At the DD-PBE0 on HSE06 geometries level, vanadium at the Si position in 4H-silicon carbide (4H polytype, charge 0, spin 1/2, on the quasi-cubic site of Si, about Cs symmetry, nucleus: Si with 4 C at 1.87 to 1.89 Å, 3.09 Å from the atom with the most spin, mean of 2 alike, the higher in isotropic coupling's size of 2 such) (remark: the isotropic part lacks core polarization) shows an isotropic ²⁹Si hyperfine coupling a of -24.5 MHz and an axial ²⁹Si hyperfine coupling b (A∥ = a + 2b) of -1.49 MHz.